Simulation summary

clean (2×2) adatom-reconstructed Si(111) surface, with rest atoms, after uptake of 3.9 H atoms/nm², removal of one surface atom as SiH4(g), 1.53 nm² cell by RPBE//r2SCAN+rVV10 (remark: not checked against measurements; an upper bound) -> ΔE_removal at the most favorable site found, with any ligands drawn from the surface 4.18 eV